{"formula": "zinc blende AlN with Zn on 4.17% of the cation sites and Ge on 4.17% of the cation sites", "case": "stress-free, one quasi-random Al44Zn2Ge2N48 cell", "xc": "PBEsol", "remark": "not checked against measurements", "energy relative to the wurtzite phase [meV per formula unit]": 46.4}
{"formula": "a shorted capacitor of polar (Pca21) Hf0.5Zr0.5O2 (001) between Ti-ended TiN(111) electrodes", "case": "8 cation planes thick, ordered alloy, rock-salt TiN strained to fit the film, abrupt single-domain model, polarization counted from cubic fluorite, with Ta in place of the metal of the electrode's first plane at its top interface, polarized away from the top interface, planes counted from the interface that the polarization points away from", "xc": "r²SCAN+rVV10", "remark": "not checked against measurements; the film became distorted at an interface", "mean cation Bader charge in cation plane 1 [e]": 2.30, "mean cation Bader charge in cation plane 2 [e]": 2.66, "mean cation Bader charge in cation plane 3 [e]": 2.67, "mean cation Bader charge in cation plane 4 [e]": 2.67, "mean cation Bader charge in cation plane 5 [e]": 2.67, "mean cation Bader charge in cation plane 6 [e]": 2.64}
{"formula": "W(C6H6)2(g) → W(s) + 2 C6H6(g)", "xc": "rev-vdW-DF2", "remark": "this method missed its lab check, putting depositions too far uphill", "electronic reaction energy [eV]": -2.49, "reaction free energy with each gas at 1 bar (200 °C) [eV]": -3.23, "reaction free energy with each gas at 1 bar (300 °C) [eV]": -3.38, "reaction free energy with each gas at 1 bar (400 °C) [eV]": -3.54}
{"formula": "reaction Ni(EtCp)2* → Ni(cyclo[C(CHCH3)CHCHCHCH])(EtCp)* + H* on Al/Ni-terminated NiAl(110) precovered with 11.0 H per nm²", "case": "supercell area of 1.64 nm²", "xc": "harmonic transition-state theory on rev-vdW-DF2", "remark": "this method missed its lab check on clean surfaces' barriers; may be too fast, as any rise to the separated fragments isn't counted", "log10 of the forward rate constant in s⁻¹ (200 °C)": 1.8, "log10 of the forward rate constant in s⁻¹ (300 °C)": 3.7, "log10 of the forward rate constant in s⁻¹ (400 °C)": 5.0, "log10 of the reaction probability per collision from the gas (300 °C, if the layer doesn't block it)": -7.6}
{"formula": "precursor complex in the gas-phase ligand metathesis of AlF3 with GeH4 giving AlHF2 and GeH3F", "case": "singlet state", "xc": "PW6B95-D3(BJ)//ωB97X-D3(BJ)", "remark": "not checked against measurements", "enthalpy at 298 K relative to the separated reactants [kJ/mol]": -35.7}
{"formula": "the reaction Ir(cod)(Cp)* → Ir(cyclo[CCHCHCHCH])(cod)* + H* on Ir(111) precovered with 1.2 (Cp) per nm²", "case": "1.61 nm² cell, cod: 1,5-cyclooctadiene", "xc": "harmonic transition-state theory on RPBE//rev-vdW-DF2", "remark": "any barrier to entering the layer is left out; may be too fast, as any rise to the separated fragments isn't counted", "log10 of the reaction probability per collision from the gas (300 °C, if the layer doesn't block it)": -14.1}
{"formula": "non-crystalline In-Zn oxide of metal composition In:Zn = 1:2", "case": "O atom (of a hydroxyl; neighbours Zn at 1.98 Å (which has 4 O), Zn at 2.07 Å (4 O), Zn at 2.08 Å (4 O); H at 1.003 Å; 1.0 Å from the defect) at interstitial H (charge -1; as a hydroxyl; nearest metals Zn at 2.2 Å, Zn at 2.4 Å, Zn at 2.5 Å, Zn at 2.5 Å and Zn at 2.6 Å)", "xc": "HSE06 ΔSCF on r²SCAN geometries", "remark": "a learned potential made the glass; it may ionize in a larger cell; metals trap two of the electrons, and in HSE06 such forms are almost never as stable as charge +1; includes a lasting rearrangement of the glass; without the cell's charged background, about 0.2 eV higher per unit of positive charge", "core-level O 1s binding-energy shift (relative to its element's mean in the defect-free film) [eV]": 1.57}
{"formula": "corundum (aluminum oxide)", "case": "C on the O site, spin state with total moment 1 μB for defect charge +3 and 0 μB for defect charge +2", "xc": "HISS", "remark": "it has rearranged away from the named sites", "mass-weighted displacement ΔQ between the charge states (+3/+2) [amu^½ Å]": 1.58, "largest displacement of an atom between the charge states (+3/+2) [Å]": 0.20}
{"formula": "Fe_B in free-standing monolayer h-BN", "xc": "rev-vdW-DF2", "most stable charge with Fermi level in mid gap [e]": 0.00}
{"formula": "bare Pnma-NiSi(010) (shortest cell edge along b)", "case": "Hf atom (bonded to 4 I, and to 3 Si and 4 Ni of the surface) of intact adsorbed HfI4, adsorbed at a surface density of 0.89 × 10¹⁴ per cm²", "xc": "RPBE ΔSCF on r²SCAN+rVV10 geometries", "remark": "its lab check passed, but had no case like this; the thin slab distorts; the surface is metastable, as it has a lower form; partly dissociated, with a bond stretched by over 18%; its calibration, in a metal, may not carry over; at best metastable, as a reacted form is lower; less sure for a transition metal in a compound", "core-level Hf 4f7/2 binding energy (from the Fermi level, calibrated to one measured line) [eV]": 15.32}
{"formula": "2H-WS2", "sg": "P63/mmc", "case": "vacancy of S next to interstitial H, 2H polytype, at the measured lattice, charge -1, C3v symmetry, atom: the defect's H, with 3 W and 1 S as neighbours", "xc": "r2SCAN", "remark": "the ground state's spin is unsure", "on-site force constant (stiffest axis, with all other atoms held) [eV/Å²]": 5.21, "on-site force constant (middle axis, with all other atoms held) [eV/Å²]": 0.90, "on-site force constant (softest axis, with all other atoms held) [eV/Å²]": 0.88, "harmonic zero-point energy with H less that with D [meV]": 39}
{"formula": "W diffusion along the Σ11 (113)[1-10] symmetric tilt grain boundary in fcc Rh", "xc": "RPBE", "remark": "the same calculation in r2SCAN missed its lab check", "energy of the substitutional W above the most stable state of W there [eV]": 0.00, "energy of the pair of substitutional W and a vacancy on Rh sites above the most stable state of W there [eV]": 1.38}
{"formula": "non-crystalline Ga-Zn oxide of metal composition Ga:Zn = 5:1", "case": "Ga atom (with a share of the trapped electrons; neighbours O at 1.90, 1.96 and 1.99 Å; nearest metal Zn at 2.60 Å; 1.54 Å from the defect) at an O vacancy (charge 0; the missing O was bonded to 1 Ga and 2 Zn; nearest metals Ga at 1.5 Å, Zn at 1.6 Å, Zn at 2.5 Å, Ga at 3.2 Å and Ga at 3.5 Å)", "xc": "HSE06 on r²SCAN geometries", "remark": "such values missed their lab check; a learned potential made the glass", "quadrupole coupling C_Q of ⁷¹Ga [MHz]": -27.7, "field-gradient asymmetry η": 0.05}
{"formula": "substitutional Al on the Si site near the Si3N4 surface covered with SiO2", "case": "at a depth of 1.1 Å in amorphous SiO2 from interface 2, with 1 N and 3 O nearest neighbors", "xc": "TASK", "remark": "one site in one model; shallow levels aren't counted", "stable charge across the gap of amorphous Si3N4 [e]": -1}
{"formula": "amorphous Ga-Zn oxide (Ga:Zn = 2:1)", "case": "O atom (bonded to 3 Ga; 3.49 Å from the defect) at interstitial H (charge +1; as a hydroxyl; nearest metals Zn at 2.4 Å, Ga at 2.4 Å, Ga at 2.5 Å, Zn at 2.6 Å and Ga at 2.7 Å)", "xc": "r2SCAN", "remark": "not checked against measurements; a learned potential made the glass; without the cell's charged background, about 0.2 eV higher per unit of positive charge; with the core hole its sign may differ", "initial-state O 1s binding-energy shift (relative to its element's mean in the defect-free film) [eV]": -0.36, "initial-state O 1s binding-energy shift (relative to the same atom without the defect) [eV]": 0.15}
{"formula": "Si_Hf near the a-HfO2/a-InGaZn4O7 interface", "case": "5.4 Å from interface 1 in a-HfO2, coordinated by 7 O", "xc": "TASK", "remark": "one site in one model; shallow levels aren't counted", "stable charge across the gap of amorphous InGaZn4O7 [e]": 0.00}
{"formula": "bare cubic TaN(100), distorted", "case": "Cl atom (in ClMoO2; bonded to Mo) of the adsorbed product of the step MoO2Cl2 → MoO2Cl* + Cl*, coverage 0.65 per nm²", "xc": "PBEsol ΔSCF on r²SCAN+rVV10 geometries", "remark": "not checked against measurements; the thin slab distorts; the surface is metastable, as it has a lower form; the program warned about the relaxation's electronic state; the slab is probably too thin, so it may be 0.4 eV off; the product may have lower forms", "core-level Cl 2p3/2 binding-energy shift (relative to Cl bonded to Mo in gaseous MoO2Cl2, after adding the adsorbate-free surface's work function) [eV]": -4.85}
{"formula": "antipolar Pbca phase of Hf0.5Zr0.5O2 with Ga substituted on 12.5% of the cation sites and 3.12% of the O sites vacant for charge compensation", "case": "epitaxial constraint: polar phase (001), biaxial strain -2%, orientation of lowest energy for this phase, 1 SQS, Hf14Zr14Ga4O62", "xc": "HSE06 on r²SCAN+rVV10 geometries", "remark": "not checked against measurements", "highest filled level relative to the polar Pca21 film's (aligned at the anions) [eV]": -0.03, "lowest empty level relative to the polar Pca21 film's (aligned at the anions) [eV]": -0.02}
{"formula": "the reaction HBr* → Br* + H* on Si-terminated NbSi2(10-12) precovered with 6.5 Br per nm²", "case": "1.53 nm² cell", "xc": "r²SCAN+rVV10//rev-vdW-DF2", "remark": "the same calculation in rev-vdW-DF2 missed its lab check on clean surfaces' barriers; the surface itself rearranges", "activation barrier from the adsorbed reactant [eV]": 0.69, "reverse activation barrier from the separately adsorbed products [eV]": 1.43, "energy of the transition state relative to the gas-phase reactant [eV]": 0.41}
{"formula": "Si(100)-(2×1), with one OH and one H on each dimer, and every OH on the same side of the row", "case": "O atom (in a molecule with no bond to the surface; bonded to C; accepting 2 H bonds from O) of intact adsorbed acetone, coverage 0.85 per nm²", "xc": "PBEsol ΔSCF on r²SCAN+rVV10 geometries", "remark": "the surface is metastable, as it has a lower form; at best metastable, as a reacted form is lower; less sure, as electrons probably drifted into a level that the hole pulls down; a charge-transfer final state, so the main line may lie higher", "core-level O 1s binding energy (from the vacuum level of the adsorbate-free surface, calibrated to one measured line) [eV]": 537.18}
{"formula": "carbon", "sg": "Fd-3m, no. 227", "case": "substitutional Si dopant next to a substitutional S dopant, charge -1, spin 1/2, about Cs symmetry, nucleus: C with 3 C at 1.45 to 1.53 Å and 1 S at 1.72 Å, 2.98 Å from the atom with the most spin, mean of 2 alike", "xc": "HSE06", "isotropic ¹³C hyperfine coupling a [MHz]": 2.74, "axial ¹³C hyperfine coupling b (A∥ = a + 2b) [MHz]": 1.94, "net spin on the atom (in its Voronoi cell) [electrons]": 0.020, "net s spin on the atom (in its PAW sphere) [electrons]": 0.001, "net p spin on the atom (in its PAW sphere) [electrons]": 0.007}
{"formula": "clean m-ZrO2(-111)", "case": "Zr atom (bonded to 4 N, and to 2 O of the surface) of intact adsorbed Zr(NMe2)4, adsorbed at a surface density of 0.75 × 10¹⁴ per cm²", "xc": "r²SCAN ΔSCF on r²SCAN+rVV10 geometries", "remark": "its lab check passed, but had no case like this; its calibration, in a metal, may not carry over; at best metastable, as a reacted form is lower; less sure for a transition metal in a compound", "core-level Zr 3d5/2 binding energy (from the vacuum level of the adsorbate-free surface, calibrated to one measured line) [eV]": 185.65}
{"formula": "amorphous In-Ga-Zn-O (In:Ga:Zn = 1:1:4)", "case": "O atom (bonded to 1 In, 1 Ga and 1 Zn; 3.33 Å from the defect) at interstitial H (charge +1; as a hydroxyl; nearest metals Zn at 2.4 Å, Ga at 2.4 Å, Zn at 2.6 Å, In at 2.7 Å and Ga at 2.8 Å)", "xc": "r2SCAN", "remark": "such values missed their lab check; a learned potential made the glass; includes a lasting rearrangement of the glass", "quadrupole coupling C_Q of ¹⁷O [MHz]": 2.82, "field-gradient asymmetry η": 0.60}
{"formula": "the intermediate in the aqueous oxidation of the Si-Si bond of SiH-Si at a corner of a ten-atom cage cut from silicon and capped with H, as on a (111) face (a cluster model of silicon) by ClO⁻", "case": "3 further explicit waters, etchant at 1 mol/L, multistep oxidation; at this point: with the bond whole", "xc": "ωB97M-V/SMD//B3LYP-D4", "Si-Si Wiberg bond order (bond to the leaving group)": 0.92, "intrinsic atomic orbital charge on the central Si [e]": -0.01, "intrinsic atomic orbital charge on the leaving Si [e]": 0.48}
{"formula": "the reaction SiHCl3* → SiCl3* + H* on Si-terminated Mo3Si(110) precovered with 8.9 C per nm²", "case": "1.35 nm² cell", "xc": "rev-vdW-DF2", "remark": "this method missed its lab check on clean surfaces' barriers; the surface itself rearranges; an adsorbed state may be short-lived; may include a further rebuilding of the surface", "reverse activation barrier from the separately adsorbed products [eV]": 1.71}
{"formula": "MnCl2(10-14)", "case": "reaction Mn* + 2 Cl* + 2 PEt3(g) → Mn vacancy + MnCl2(PEt3)2(g) at a top Mn atom (originally bonded to 5 Cl), 1.58 nm² cell", "xc": "HSE06-D3(BJ)//r²SCAN+rVV10", "remark": "not checked against measurements", "overall reaction energy per atom removed [eV]": 0.49}
{"formula": "(10-14) surface of CoCl2", "case": "reaction Co* + 2 Cl* + 2 HNMe2(g) → Co vacancy + Co(NMe2)2(g) + 2 HCl(g) at a top Co atom (originally bonded to 5 Cl), 1.49 nm² supercell", "xc": "ωB97M-V//r²SCAN+rVV10", "remark": "r2SCAN+rVV10 missed its lab check on which materials etch", "overall reaction energy per atom removed [eV]": 5.53}
{"formula": "non-crystalline In-Ga oxide of metal composition In:Ga = 1:2", "case": "Ga atom (neighbours O at 1.79, 1.81, 1.85 and 1.86 Å; nearest metal Ga at 3.16 Å; 2.74 Å from the defect) at an O vacancy holding one H (charge 0; as H on metal; the missing O was bonded to 3 Ga; nearest metals Ga at 1.6 Å, Ga at 2.2 Å, Ga at 2.6 Å, Ga at 2.8 Å and Ga at 3.1 Å)", "xc": "r2SCAN", "remark": "a learned potential made the glass; this form is never the stable one in HSE06", "net s spin on the atom (in its PAW sphere) [electrons]": -0.001, "net p spin on the atom (in its PAW sphere) [electrons]": -0.003, "net d spin on the atom (in its PAW sphere) [electrons]": 0.000}
{"formula": "bare GaN(10-10)", "case": "F atom (in F5W; bonded to W; F-W 1.88 Å) of the adsorbed product of the step WF6 → WF5* + F*, coverage 1.01 per nm²", "xc": "r²SCAN on r²SCAN+rVV10 geometries", "remark": "the product may have lower forms", "Bader charge of F (ground state) [e]": -0.59}
{"formula": "amorphous Si3N4 with 4.3 F and 4.3 NH per nm²", "case": "etch step (*N)SiF3 + HF(g) + H2O(g) → *NH + H2O(g) + SiF4(g) (HF breaking the last Si-N back bond, with H2O as the proton's relay; once the site has reacted with 2 HF), at the Si that starts bonded to F at 1.57, F at 1.57, F at 1.58 and N at 1.68 Å, whose 1.68 Å bond breaks, 1.16 nm² cell", "xc": "transition-state theory on RPBE//r²SCAN+rVV10", "remark": "r2SCAN+rVV10 missed its lab check on barriers; a higher saddle may lie on the way; its edge-sharing tetrahedra may be unusually reactive; one patch of a glass that a learned potential made; one site of one small amorphous model; the reference surface relaxed to a lower form; the surface is metastable, as it has a lower form", "log10 of the rate constant of crossing the barrier in s⁻¹ (from the adsorbed state, 25 °C)": -13.7, "log10 of the rate constant of crossing the barrier in s⁻¹ (from the adsorbed state, 250 °C)": -3.7, "log10 of the rate constant of crossing the barrier in s⁻¹ (from the adsorbed state, 600 °C)": 1.6}
{"formula": "4H-silicon carbide", "case": "Ti on the Si site next to Mg on the Si site, 4H polytype, charge 0, spin 1, on the quasi-cubic site of Si and the quasi-cubic site of Si, about C1 symmetry, nucleus: Ti with 4 C at 1.91 to 2.03 Å, part of the defect, 4.98 Å from the atom with the most spin", "xc": "HSE06", "remark": "transition-metal guests' couplings missed their lab check; the ground state is unsure; much of the isotropic part may be the PAW potential's error; the orbital term is left out, and may be large", "principal ⁴⁷Ti hyperfine value (smallest in size) [MHz]": 0.18, "principal ⁴⁷Ti hyperfine value (middle in size) [MHz]": 0.50, "principal ⁴⁷Ti hyperfine value (largest in size) [MHz]": 1.01, "core-polarization part of the isotropic ⁴⁷Ti hyperfine coupling [MHz]": 0.89}
{"formula": "amorphous In-Ga-Zn oxide (In:Ga:Zn = 3:2:1)", "case": "O atom (bonded to 2 In and 2 Ga; 3.45 Å from the defect) at interstitial H (charge +1; as a hydroxyl; nearest metals In at 2.6 Å, In at 2.6 Å, Ga at 2.6 Å, Ga at 2.7 Å and In at 3.0 Å)", "xc": "r2SCAN", "remark": "not checked against measurements; a learned potential made the glass; without the cell's charged background, about 0.2 eV higher per unit of positive charge; with the core hole its sign may differ", "initial-state O 1s binding-energy shift (relative to its element's mean in the defect-free film) [eV]": 0.11, "initial-state O 1s binding-energy shift (relative to the same atom without the defect) [eV]": 0.29}